Simulation summary

DFT-LDA run on Pt4NiAg (P4/mmm, tetragonal), FM ordering finished: mean density of states in a window of roughly ±0.4 eV centred on EF = 1.293 states/eV per atom, DOS spin polarization near EF = -12.45 %, largest atomic spin magnetic moment = 0.605 Bohr magnetons
DFT (PBEsol) run on SnZrS2Se2, 2D sheet (remark: doubtful) finished: work function Φ = 5.96 eV
HSE06 hybrid DFT run on MgHgZn2TeSe3 (Cm), Cm order with 50% unlike pairs finished: average volume per atom = 26.8 Å³ per atom
r2SCAN meta-GGA run on LaBi2 (Cmcm) finished: mean density of states in a window of roughly ±0.2 eV centred on EF = 0.478 states/eV per atom
DFT (PBEsol) run on Sc4Ni3In (R-3m), on the lattice of Sc4Pd3In finished: B0 = 68 GPa
PBEsol+DMFT run on Ti3Te4 (C2/m), on the lattice of Ga3Te4 finished: largest persistent d-electron local moment in the paramagnet = 1.473 Bohr magnetons, largest equal-time local magnetic moment of any d shell = 1.940 Bohr magnetons, m*/m_band = 2.347
MACE-MPA-0 (machine-learned potential) run on CuBiO2 (P63/mmc, hexagonal) finished: formation enthalpy = -1.00 eV per atom
DFT-LDA run on Ti2CoNi (I4/mmm, tetragonal) (remark: doubtful: it includes the strain energy of another functional's geometry) finished: formation enthalpy = -0.28 eV per atom